Simulation summary

compound & system & method & remark & transition-state energy relative to the gas-phase reactant [eV] \\
\hline
reaction Ru(Me-amd)2(CO)2* → Ru(CH3NC(CH3)NCH2)(Me-amd)(CO)2* + H* on Ru(0001) precovered with 12.6 Si per nm² & 1.59 nm² cell, Me-amd: N,N'-dimethylacetamidinate & r²SCAN+rVV10//rev-vdW-DF2 & the same calculation in rev-vdW-DF2 missed its lab check on clean surfaces' barriers; the layer has a lower arrangement that the search missed; the surface itself rearranges; the search may have missed a lower arrangement of the layer & -0.54 \\
Mo((CH$_3$)$_3$CN)2(N(CH$_3$)$_2$)2* dissociating to Mo((CH$_3$)$_3$CN)2(N(CH$_3$)$_2$)* + N(CH$_3$)$_2$* on Mo(110) with θ(Zn) = 14.3 nm⁻² & slab cell with a surface area of 1.75 nm² & RPBE//rev-vdW-DF2 & DFT didn't follow the whole path & 2.10 \\
the reaction Ir(Me-amd)(CO)2* → Ir(Me-amd)(CO)* + CO* on Ir(111) precovered with 7.4 Si per nm² & 1.61 nm² cell, Me-amd: N,N'-dimethylacetamidinate & optB88-vdW//rev-vdW-DF2 & the same calculation in rev-vdW-DF2 missed its lab check on clean surfaces' barriers; the barrier may be far too high, as the path may not begin at the reactant's lowest pose & -1.22 \\
reaction Rh(C2H4)2(acac)* → Rh(CH3C(O)CHC(CH2)O)(C2H4)2* + H* on Rh(111) precovered with 5.7 NH per nm² & 1.57 nm² cell, acac: acetylacetonate & r²SCAN+rVV10//rev-vdW-DF2 & the same calculation in rev-vdW-DF2 missed its lab check on clean surfaces' barriers; the barrier may be far too high, as the path may not begin at the reactant's lowest pose; any barrier to entering the layer is left out; the slab's lower magnetic state isn't used & -0.71 \\
the reaction Co(CH2CHCH2)(CO)3* → Co(CH2CHCH)(CO)3* + H* on Co/Si-terminated CoSi(100) precovered with 2.6 CH2CHCH2 per nm² & 1.56 nm² cell & RPBE//rev-vdW-DF2 & any barrier to entering the layer is left out & 1.53 \\
the reaction SiH3CH3* → SiH2CH3* + H* on Si-terminated C54-TiSi2(111) precovered with 15.4 F per nm² & 1.36 nm² cell & RPBE//rev-vdW-DF2 & the layer has a lower arrangement that the search missed; the surface itself rearranges; counts from the reactant's rearranged layer; the top may be too high, as its layer is in a higher form than the reactant's; may include a further rebuilding of the surface & 3.06 \\